Task: estimate the rev-vdW-DF2//r2SCAN+rVV10 result for HNMe2 adsorbed on GaN(0001), with OH on three in four of the top Ga atoms and H2O on the rest (molecular adsorption, coverage 0.95 nm⁻²) (remark: not checked against measurements; the slab has an unscreened polarization field; the surface is metastable, as it has a lower form; at best metastable, as a reacted form is lower in r2SCAN+rVV10).
Answer: adsorption energy, negative when adsorption is favourable -0.71 eV

Task: estimate the ωB97M-V//r2SCAN+rVV10 result for tBuCOOH adsorbed on amorphous SiO2 with 2.1 OSiMe3 and 2.1 OH per nm² (coverage 0.69 per nm², reacted: C6H13O2 (with CH3 from the surface, on Si)) (remark: not checked against measurements; one small patch, and a learned potential made the glass; the surface is metastable, as it has a lower form; other products may be lower).
Answer: adsorption energy with surface reaction, referenced to the gas-phase molecule (exothermic negative) -1.31 eV

Q: What does rev-vdW-DF2 give for AlH2Cp adsorbed on Al-terminated θ-CuAl2(001) (remark: this method missed its lab check)?
A: The formation energy (against AlH2Cp(g)) is -1.75 eV and the E_f [reference phases: Al(s), CH4(g), H2(g)] is 4.83 eV.

Task: estimate the r2SCAN+rVV10 result for SiH2I2 adsorbed on a freestanding graphene sheet (molecular adsorption, coverage 0.77 nm⁻²).
Answer: net Bader charge of the adsorbate 0.02 e and ΔΦ 0.03 eV

Q: What does rev-vdW-DF2 on r2SCAN+rVV10 geometries give for the reaction Hf-O + H2O → Hf-OH + H-O of one molecule with one Hf-O bond in amorphous HfO2 (at one 2.48 Å bond picked as typical, with the attacked Hf bonded to 7 O, and the leaving O to 3 Hf at angles of 96° and 138° to the bond) (remark: barely checked against measurements; a learned potential made the glass; other bonds change too; probably about 0.2 eV too low, to judge by coupled cluster on molecules; the search is unsure in glasses with a metal; includes the molecule's move from another atom, where it may react more easily; next to no barrier is left with zero-point energy)?
A: The energy barrier relative to the most stable pre-reaction complex at the bond is 0.00 eV.

Task: estimate the ωB97M-V//ωB97X-D3(BJ) result for the electron-impact fragmentation of Fe(PF3)3 gas into the positive ion Fe(PF3)2⁺ and the negative ion PF3⁻ (remark: not checked against measurements).
Answer: minimum energy thermochemically required for the reaction at 0 K 7.97 eV

Q: What does r2SCAN+rVV10 give for the reaction SiF4(g) → SiF3* + F* (dissociative adsorption) at two neighbouring rebonded atoms at a step's foot (bare Si and bare Si) on H-covered Si(001)-(2×1) with rebonded SB step edges, apart from the reacting sites (lateral cell area of 4.73 nm²)?
A: The zero-point energy correction to the activation energy from the adsorbed state is -0.01 eV, the zero-point energy correction to the transition-state energy relative to the separated reactants is -0.02 eV, the ΔE_ZPE of adsorption, prior to reaction is -0.01 eV and the zero-point vibrational contribution to the energy of reaction, with the separated reactants as the zero of energy and the product as the final state is 0.02 eV.

Task: estimate the r2SCAN+rVV10//rev-vdW-DF2 result for the Al(C2H5)2F adsorbate on the Al/Ir-terminated IrAl(110) facet (remark: the same calculation in rev-vdW-DF2 missed its lab check).
Answer: surface binding energy of the adsorbate, Eb (negative if bound) -2.64 eV and formation energy relative to Al(s), CH4(g), HF(g) and H2(g) -0.82 eV

Q: What does r²SCAN give for hydrogen interstitial (H_i) in a-In-Ga-Zn-O with In:Ga:Zn = 2:1:1 (number of atoms: 171, sample index: 1) (remark: a learned potential made the glass; the activation energy is too high, to judge by measurements)?
A: The Em (long-range, from the deepest site), q = +1 is 1.18 eV.

Task: estimate the r²SCAN result for an O atom (bonded to 1 In and 3 Zn; to 1 In and 2 Zn without the defect; 3.19 Å from the defect) at interstitial H (charge -1; as a hydroxyl; nearest metals Zn at 2.3 Å, Zn at 2.5 Å, Zn at 2.6 Å, In at 2.9 Å and Zn at 2.9 Å) in a-InGaZnO (In:Ga:Zn = 1:1:2) (remark: not checked against measurements; a learned potential made the glass; it may ionize in a larger cell; metals trap two of the electrons, and in HSE06 such forms are almost never as stable as charge +1; includes a lasting rearrangement of the glass; without the cell's charged background, about 0.2 eV higher per unit of positive charge; with the core hole its sign may differ).
Answer: initial-state O 1s core-level shift (CLS) from the mean O binding energy in the defect-free film 0.23 eV and initial-state O 1s core-level shift (CLS) from the same atom's binding energy in the pristine structure 0.79 eV

Task: estimate the scalar-relativistic MP2 result for the isolated neutral Ga–Ir diatomic system (lowest-energy state found, with respect to the isolated atoms) (remark: not checked against measurements; lacks spin-orbit coupling, which matters here).
Answer: pair potential V(r) at r = 1 Å 177.4 eV, pair potential V(r) at r = 1.1 Å 110.4 eV, pair potential V(r) at r = 1.2 Å 68.84 eV, pair potential V(r) at r = 1.3 Å 41.94 eV, pair potential V(r) at r = 1.4 Å 25.03 eV and pair potential V(r) at r = 1.5 Å 14.08 eV

Q: What does r2SCAN+rVV10 give for (cyclopentadienyl)tris(dimethylamido)hafnium adsorbed on a full inhibitor layer of ethanethiol (bound by EtSH → C2H5S* + ½ H2; 6.3 per nm²), less one molecule per cell, on clean (0001) surface of ruthenium (slab cell with a surface area of 1.57 nm²) (remark: not checked against measurements)?
A: The non-dissociative adsorption energy (negative if bound) is -0.78 eV.